Computed values

AgIn8Bi2 (C2/m); r2SCAN; interband part of Im ε(ω) at a photon energy of 3 eV: 8.6; interband part of Im ε(ω) at a photon energy of 5 eV: 2.2
Zr2Ni2As3 (C2/m); r2SCAN; interband part of Im ε(ω) at a photon energy of 0.5 eV: 55; interband part of Im ε(ω) at a photon energy of 0.75 eV: 42; interband part of Im ε(ω) at a photon energy of 1 eV: 37; interband part of Im ε(ω) at a photon energy of 1.25 eV: 27; interband part of Im ε(ω) at a photon energy of 1.5 eV: 22; interband part of Im ε(ω) at a photon energy of 2 eV: 17
BaMgAg2Zn2 (P-3m1); r2SCAN; interband part of Im ε(ω) at a photon energy of 0.5 eV: 38; interband part of Im ε(ω) at a photon energy of 0.75 eV: 33; interband part of Im ε(ω) at a photon energy of 1 eV: 34; interband part of Im ε(ω) at a photon energy of 1.25 eV: 26; interband part of Im ε(ω) at a photon energy of 1.5 eV: 20; interband part of Im ε(ω) at a photon energy of 2 eV: 11
ZrPdZnAl (F-43m); r2SCAN; interband part of Im ε(ω) at a photon energy of 3 eV: 12; interband part of Im ε(ω) at a photon energy of 5 eV: 14
Ag4SbSe4 (C2/m); r2SCAN+rVV10; interband part of Im ε(ω) at a photon energy of 0.5 eV: 11; interband part of Im ε(ω) at a photon energy of 0.75 eV: 11; interband part of Im ε(ω) at a photon energy of 1 eV: 8.0; interband part of Im ε(ω) at a photon energy of 1.25 eV: 6.7; interband part of Im ε(ω) at a photon energy of 1.5 eV: 7.8; interband part of Im ε(ω) at a photon energy of 2 eV: 9.6
TiFeNi6 (P4/mmm); r2SCAN; interband part of Im ε(ω) at a photon energy of 3 eV: 20; interband part of Im ε(ω) at a photon energy of 5 eV: 6.9
YSc2Se4 (Cmcm); r2SCAN; interband part of Im ε(ω) at a photon energy of 0.5 eV: 14; interband part of Im ε(ω) at a photon energy of 0.75 eV: 12; interband part of Im ε(ω) at a photon energy of 1 eV: 6.4; interband part of Im ε(ω) at a photon energy of 1.25 eV: 4.5; interband part of Im ε(ω) at a photon energy of 1.5 eV: 2.1; interband part of Im ε(ω) at a photon energy of 2 eV: 0.89
LuPt (Pnma); r2SCAN; interband part of Im ε(ω) at a photon energy of 0.5 eV: 37; interband part of Im ε(ω) at a photon energy of 0.75 eV: 35; interband part of Im ε(ω) at a photon energy of 1 eV: 41; interband part of Im ε(ω) at a photon energy of 1.25 eV: 35; interband part of Im ε(ω) at a photon energy of 1.5 eV: 20; interband part of Im ε(ω) at a photon energy of 2 eV: 14